First-principles data

We ran DD-RSH-CAM on the point defect Ce_B in cubic BP (remark: not checked against measurements) and found that its lowest thermodynamically stable charge state is 0.00 e.

We ran TASK on r2SCAN geometries on Zn2SnO4 (P4122) with Ce on 6.25% of the Sn sites (7.7×10²⁰ cm⁻³) (periodic array of neutral dopants, at the undoped r2SCAN lattice, no spin-orbit coupling) (remark: not checked against measurements) and found that its calculated mean energy of the second-lowest Ce f level in the gap (above the valence band edge) is 2.73 eV, its calculated bottom of the second-lowest Ce f level in the gap (above the valence band edge) is 2.71 eV, its calculated top of the second-lowest Ce f level in the gap (above the valence band edge) is 2.74 eV, its filling of the second-lowest Ce f level in the gap is 0.0 % and its share on Ce of the second-lowest Ce f level in the gap is 97 %.

When an O atom (bonded to 2 Ga and 1 Zn; 2.77 Å from the defect) at an O vacancy holding one H (charge +1; as H on metal; the missing O was bonded to 2 Ga and 1 Zn; nearest metals Ga at 1.7 Å, Zn at 2.0 Å, Ga at 2.5 Å, Ga at 2.8 Å and Ga at 3.2 Å) in gallium zinc oxide (amorphous, 5 Ga per 1 Zn) is calculated with r2SCAN (remark: not checked against measurements; a learned potential made the glass; without the cell's charged background, about 0.2 eV higher per unit of positive charge; with the core hole its sign may differ), the initial-state ΔBE(O 1s) vs. the O mean in the defect-free film is 0.32 eV and the O 1s binding energy shift in the initial-state approximation, relative to the same atom without the defect is 0.26 eV.

We ran G0W0@ωB97X-D3(BJ)//ωB97X-D3(BJ) on gaseous YPhCl2 (name: dichloro(phenyl)yttrium) (remark: not checked against measurements) and found that its ionisation energy of occupied level 1, counted from the highest, degenerate levels grouped is 9.5 eV, its ionisation energy of occupied level 2, counted from the highest, degenerate levels grouped is 9.5 eV, its ionisation energy of occupied level 3, counted from the highest, degenerate levels grouped is 9.8 eV, its ionisation energy of occupied level 4, counted from the highest, degenerate levels grouped is 11.3 eV, its ionisation energy of occupied level 5, counted from the highest, degenerate levels grouped is 11.5 eV and its ionisation energy of occupied level 6, counted from the highest, degenerate levels grouped is 11.9 eV.

When the point defect Li_Zr in ZrC [Fm-3m, no. 225] (rich limits from the elemental reference phases or the onset of spontaneous vacancy formation, neglecting secondary compound phases) is calculated with PBEsol on r2SCAN geometries (remark: not checked against measurements), the heat of solution of bulk lithium at the Zr-rich limit is 5.41 eV and the heat of solution of bulk lithium at the C-rich limit is 4.44 eV.

We ran r2SCAN on HSE06 geometries on B_N-H_i in hexagonal BN (at the measured lattice, charge 0, spin 1/2, about Cs symmetry, nucleus: B with 1 H at 1.38 Å, 2 N at 1.43 Å and 1 B at 1.69 Å, 1.69 Å from the atom with the most spin) (remark: in a test radical the isotropic part was over 25% off the all-electron value) and found that its isotropic ¹¹B hyperfine coupling constant is 130 MHz and its dipolar hyperfine coupling T of ¹¹B (A∥ = a_iso + 2T) is 20.9 MHz.

When a reaction intermediate of Ti(CH3)3I + Al(CH3)3 → Ti(CH3)4 + Al(CH3)2I (ligand exchange, gas phase) (singlet spin state, has both the bonds the reaction breaks and those it forms, lies off the path) is calculated with ωB97X-D3(BJ), the ΔS(298 K, 1 bar) relative to separated reactants is -204.7 J/(mol K), the bond length d_Ti–Al of the additional bond between the two reacting species is 2.77 Å, the Mayer bond order of the extra titanium–aluminum bond connecting the two reactant fragments is 0.19, the bond length d_Ti–C of the additional bond between the two reacting species is 2.81 Å, the Mayer bond order of the extra titanium–carbon bond connecting the two reactant fragments is 0.19 and the Hirshfeld charge of the first reactant fragment is 0.00 e.

We ran HSE06 on Na_Mg-Na_Mg in MgO (lowest-energy configuration for each charge state) (remark: not checked against measurements) and found that its defect relaxation volume for q = 0 is 11.7 Å^3.

We ran r2SCAN on a Zn atom (bonded to 3 O; to 4 O without the defect; 2.70 Å from the defect) at interstitial H (charge -1; as a hydroxyl; nearest metals Zn at 2.5 Å, Ga at 2.7 Å, Zn at 2.7 Å, In at 2.9 Å and In at 2.9 Å) in amorphous In-Ga-Zn oxide (In:Ga:Zn = 2:1:3) (remark: not checked against measurements; a learned potential made the glass; it may ionize in a larger cell; metals trap two of the electrons, and in HSE06 such forms are almost never as stable as charge +1; includes a lasting rearrangement of the glass; without the cell's charged background, about 0.2 eV higher per unit of positive charge; with the core hole its sign may differ) and found that its initial-state ΔBE(Zn 1s) vs. the Zn mean in the defect-free film is 0.68 eV and its Zn 1s binding energy shift in the initial-state approximation, relative to the same atom without the defect is 0.37 eV.

We ran DD-r2SCAN on B on Be's site in wurtzite BeO [P63mc] (net spin 1 μB at charge -2 and 0 μB at charge -3, in a metastable form at charge -3) (remark: it has rearranged away from the named sites; one charge is never the lowest (negative U); such barriers missed their lab check, and real ones can be far lower) and found that its E_b,n (classical, CC diagram, q = -2 before capture) is 0.00 eV and its Marcus barrier height for electron trapping at the defect with charge -2 is 0.00 eV.

We ran transition-state theory on HSE06-D3(BJ)//r2SCAN+rVV10 with a ωB97M-V cluster correction on the reaction N-H* + Si2H6 → N-SiH2(SiH3)* + H2 (first ligand exchange) on β-Si3N4(0001) with 6.0 NH2 and 6.0 NH per nm² (1.50 nm² cell) (remark: r2SCAN+rVV10 missed its lab check on barriers) and found that its log10 of the reaction rate per free site (s⁻¹) from the gas phase at 1 Torr and 100 °C is -12.8, its log10 of the reaction rate per free site (s⁻¹) from the gas phase at 1 Torr and 200 °C is -9.8, its log10 of the reaction rate per free site (s⁻¹) from the gas phase at 1 Torr and 300 °C is -7.9, its log10 of the reaction rate per free site (s⁻¹) from the gas phase at 1 Torr and 400 °C is -6.5, its log10 of the rate constant (s⁻¹) for reaction from the adsorbed state at 100 °C is -7.2 and its log10 of the rate constant (s⁻¹) for reaction from the adsorbed state at 200 °C is -3.2.

We ran r2SCAN on brittle cleavage parallel to the (100) crystallographic plane of RuTi [Pm-3m, no. 221] (cleaved between atomic layers 1.53 Å apart, one surface Ti-terminated and the other Ru-terminated) (remark: r2SCAN probably overstates the clean faces' magnetism) and found that its traction at a rigid opening displacement of 0.15 Å is 22.4 GPa, its traction at a rigid opening displacement of 0.3 Å is 35.9 GPa, its traction at a rigid opening displacement of 0.45 Å is 42.2 GPa, its traction at a rigid opening displacement of 0.6 Å is 43.6 GPa, its traction at a rigid opening displacement of 0.8 Å is 41.3 GPa and its traction at a rigid opening displacement of 1.05 Å is 32.8 GPa.

We ran LAK with a full core hole on r2SCAN geometries on an O atom (neighbours Ga at 1.83 Å (which has 4 O), Zn at 1.88 Å (4 O), Zn at 1.90 Å (5 O)) in low-density a-InGaZnO4 (ρ = 5.53 g/cm³) (quenched structure 4, no defects, broadening of 1 eV, energy axis shifted so the ZnO peak matches experiment) (remark: such values missed their lab check; a learned potential made the glass) and found that its E_onset (O K-edge, σ = 0.25 Mb) is 532.12 eV, its normalized first moment of the O K-edge XAS spectrum over 528–548 eV is 538.87 eV, its energy position of peak 1 of 2 in the O K-edge X-ray absorption near-edge structure is 536.1 eV and its O K-edge absorption peak energy (2nd of 2 peaks) is 543.5 eV.

We ran LAK on r2SCAN geometries on a Zn atom (bonded to 4 O; 3.70 Å from the defect) at an O vacancy holding two H (charge 0; as two H on metals; the missing O was bonded to 1 In, 1 Ga and 1 Zn; nearest metals Ga at 1.8 Å, Zn at 1.9 Å, In at 2.2 Å, Ga at 3.2 Å and Ga at 3.5 Å) in amorphous 3:2:1 indium-gallium-zinc oxide (remark: such values missed their lab check; a learned potential made the glass) and found that its C_Q(⁶⁷Zn) is -19.4 MHz.

We ran LAK with a full core hole on r2SCAN geometries on an O atom (neighbours Ga at 1.80 Å (which has 4 O), Ga at 1.97 Å (5 O), Zn at 2.03 Å (4 O), Zn at 2.49 Å (5 O); 2.17 Å from the defect) at an O vacancy (charge +2; the missing O was bonded to 2 Ga and 2 Zn; nearest metals Ga at 2.1 Å, Zn at 2.2 Å, Zn at 2.5 Å, Ga at 2.6 Å and Ga at 3.4 Å) in amorphous 1:2:1 indium-gallium-zinc oxide (1 eV smearing, energy calibration from the experimental ZnO peak position) (remark: such values missed their lab check; a learned potential made the glass) and found that its E_onset (O K-edge, σ = 0.25 Mb) is 531.88 eV, its normalized first moment of the O K-edge XAS spectrum over 528–548 eV is 538.67 eV, its energy position of peak 1 of 3 in the O K-edge X-ray absorption near-edge structure is 534.8 eV, its O K-edge absorption peak energy (2nd of 3 peaks) is 539.1 eV and its O K-edge absorption peak energy (3rd of 3 peaks) is 544.1 eV.

We ran ωB97X-D3(BJ) on the reactant complex of the gas-phase oxygen transfer Ir(Me-amd)(CO) + N2O → IrO(Me-amd)(CO) + N2 (singlet; Me-amd: N,N'-dimethylacetamidinate) and found that its ΔS(298 K, 1 bar) relative to separated reactants is -162.9 J/(mol K), its bond length d_Ir–N of the additional bond between the two reacting species is 1.98 Å, its Mayer bond order of the extra iridium–nitrogen bond connecting the two reactant fragments is 0.63 and its Hirshfeld charge of the first reactant fragment is -0.07 e.

When a C atom (bonded to 3 H and C; one of 4 alike) of intact adsorbed Si(OEt)4 on bare W(110) (coverage 0.88 per nm²) is calculated with RPBE ΔSCF on r2SCAN+rVV10 geometries (remark: its lab check passed, but had no case like this; partly dissociated, with a bond stretched by over 18%; at best metastable, as a reacted form is lower), the BE(C 1s) relative to the Fermi edge with single-line experimental calibration is 285.13 eV.

When Fe on In's site in zinc-blende InP [F-43m] (in its lowest form at each charge) is calculated with r2SCAN, the principal value of the isotropic elastic dipole tensor, P, for q = -1 and E_F = E_VBM (positive = expansive) is -5.9 eV.

When an ordered monolayer of the thiol C11H24S (R-SH → RS* + ½ H2, R = undecyl) on pristine Ta(110) (4.35 × 10¹⁴ molecules/cm², 1 per cell) is calculated with optB88-vdW on rev-vdW-DF2 geometries (remark: not checked against measurements; noisy by about 0.05 eV), the work function of the bare surface is 4.99 eV.

We ran r2SCAN+rVV10 on the band of the antisymmetric Ga-N stretch of NH bonded to three Ga (2 modes per cell) at the reacting site after the step H2O(g) → OH* + H* (at two bonded surface atoms (bare Ga and bare N)) on clean GaN(10-10) (1.3 nm² cell) (remark: not checked against measurements; the product may have lower forms; less sure, as it couples to atoms that were held) and found that its integrated IR absorption intensity per cell, polarised along the surface normal is 0.6 km/mol.

We ran rev-vdW-DF2//r2SCAN+rVV10 on the reaction Al(SCH3)3* → Al vacancy + Al(SCH3)3(g) at a top Al atom (originally bonded to 6 F) on 6-fold site of α-AlF3(01-12) (surface unit cell of 1.92 nm²) (remark: not checked against measurements; a state may be metastable) and found that its energy to desorb the etch product is 3.85 eV.

We ran HSE06 on interstitial H in amorphous Sn-Zn oxide (Sn:Zn = 2:1) (mean over 6 sites with 1 Sn around the site) (remark: a learned potential made the glass; probably too shallow; leaves out levels buried in the valence band) and found that its Kohn-Sham eigenvalue of the occupied H state minus E_CBM (q = -1) is -1.79 eV.

When zinc blende AlN with Ga on 4.17% of the cation sites and Lu on 4.17% of the cation sites (stress-free, one quasi-random Al44Ga2Lu2N48 cell) is calculated with LDA (remark: not checked against measurements), the energy above the wurtzite phase is 47.2 meV per formula unit.

We ran optB88-vdW//rev-vdW-DF2 on the reaction Ti(CH3)2Cp2* → Ti(CH2)(CH3)Cp2* + H* on Si/Ti-terminated Ti5Si3(0001) (remark: this method puts whole depositions too far uphill; the program warned about an electronic state; a bond is so stretched that an adsorbate may be little more than its pieces; an adsorbate's ring lies on the surface, and has nearly left its metal) and found that its ΔE of reaction with adsorbates at infinite separation is -1.64 eV.

We ran transition-state theory on r2SCAN+rVV10 on a single Au adatom on bare TaC(100) (remark: this method missed its lab check on barriers; only a scale, as the barrier is under 3 kT) and found that its adatom hop rate per path along the easy diffusion direction at 25 °C is 7.5e+10 s⁻¹, its adatom hop rate per path along the easy diffusion direction at 100 °C is 1.3e+11 s⁻¹, its adatom hop rate per path along the easy diffusion direction at 250 °C is 2.5e+11 s⁻¹ and its adatom hop rate per path along the easy diffusion direction at 400 °C is 3.6e+11 s⁻¹.

We ran HSE06 on r2SCAN geometries on S-substituted cubic BN (F-43m) ([S] = 2.7×10²¹ cm⁻³, 3.12% of N sites) (periodic dopants in the neutral charge state, lattice vectors of the r2SCAN-relaxed undoped host, spin-orbit effects omitted) (remark: not checked against measurements) and found that its center of gravity of the sulfur d level in the conduction band referenced to the valence band maximum is 7.98 eV, its E_min − E_VBM for the S d level in the conduction band is 7.93 eV, its upper edge of the S d level in the conduction band relative to the VBM is 8.03 eV, its S d-level occupancy (level in the CB) is 0.0 % and its projection of the conduction-band S d level onto the S atom is 29 %.

We ran r2SCAN on a Ga atom (bonded to 4 O; 3.11 Å from the defect) at interstitial H (charge +1; as a hydroxyl; nearest metals Ga at 2.5 Å, Ga at 2.6 Å, In at 2.8 Å, Ga at 2.8 Å and Ga at 2.8 Å) in amorphous In-Ga oxide (In:Ga = 1:5) (remark: not checked against measurements; a learned potential made the glass; includes a lasting rearrangement of the glass; without the cell's charged background, about 0.2 eV higher per unit of positive charge; with the core hole its sign may differ) and found that its initial-state ΔBE(Ga 1s) vs. the Ga mean in the defect-free film is 0.20 eV and its Ga 1s binding energy shift in the initial-state approximation, relative to the same atom without the defect is 0.17 eV.

When the reaction SiH3N(CH3)2* → N(CH3)2* + SiH3* on Si-terminated tetragonal WSi2(112) precovered with 6.4 Br per nm² (1.24 nm² cell) is calculated with r2SCAN+rVV10//rev-vdW-DF2 (remark: the same calculation in rev-vdW-DF2 missed its lab check on clean surfaces' barriers; the layer has a lower arrangement that the search missed; the surface itself rearranges; it binds differently on the clean surface), the transition-state destabilization relative to the clean surface, both energies referenced to the gas (positive = less stable) is 2.03 eV.

We ran r2SCAN molecular dynamics on the recoil ejection of N from the surface of initially bare cubic TaN(100), then modified (N replaced by O: 5.2 per nm²) (one trajectory with 11.41 eV imparted along the outward normal to N lying 2.38 Å below the uppermost atom and held to the surface by 4 N-Ta bonds, 0.77 nm² surface cell at 0 K) and found that its restoring force on N at 4.39 fs is 4.30 eV/Å, its restoring force on N at 9.15 fs is 4.46 eV/Å, its restoring force on N at 14.41 fs is 5.35 eV/Å, its restoring force on N at 20.74 fs is 3.95 eV/Å, its restoring force on N at 30.18 fs is 1.30 eV/Å and its restoring force on N at 42.77 fs is 0.64 eV/Å.

When subsurface S migration toward the (111) surface of Ir (1.7 × 10¹⁴ S atoms/cm², migration from the most favorable site 2.15–4.3 Å deep to the most favorable one no deeper than 2.15 Å) is calculated with r2SCAN+rVV10 on rescaled rev-vdW-DF2 geometries (remark: not checked against measurements; a host atom moved far off its site; the saddle leads to a state with a displaced host atom; not the effective barrier, as the route passes a lower minimum that would trap the atom), the energy of the saddle point relative to the starting site, without zero-point energy is 0.08 eV.

When the reaction CH3* + H* → CH4(g) (recombinative desorption) at two bonded surface atoms (Ga-CH3 and As-H) on otherwise clean GaAs(110) at ε_∥ = −3.0% (surface cell area 1.27 nm²) is calculated with transition-state theory on HSE06-D3(BJ)//r2SCAN+rVV10 (remark: r2SCAN+rVV10 missed its lab check on barriers; a higher saddle may lie on the way), the lg(k/s⁻¹) at 400 °C is 1.6, the lg(k/s⁻¹) at 550 °C is 3.6 and the lg(k/s⁻¹) at 700 °C is 5.1.

When the point defect Se_O in bixbyite In2O3 (1E20 defects/cm3 of charge +4, Se shifted off its lattice site (interstitial-like, adjacent vacancy), phonon scattering by carriers not included) is calculated with HSE06 (partly with r2SCAN force constants) + T-matrix and Boltzmann transport (remark: the same calculation in r2SCAN missed its lab check on dopants that give free carriers), the average phonon-defect scattering rate at 0.5 THz due to the mass difference only is 0.0044 ns⁻¹, the average phonon-defect scattering rate at 1 THz due to the mass difference only is 0.072 ns⁻¹, the average phonon-defect scattering rate at 1.5 THz due to the mass difference only is 0.39 ns⁻¹, the average phonon-defect scattering rate at 2 THz due to the mass difference only is 1.4 ns⁻¹, the average phonon-defect scattering rate at 3 THz due to the mass difference only is 6.1 ns⁻¹ and the average phonon-defect scattering rate at 4 THz due to the mass difference only is 9.4 ns⁻¹.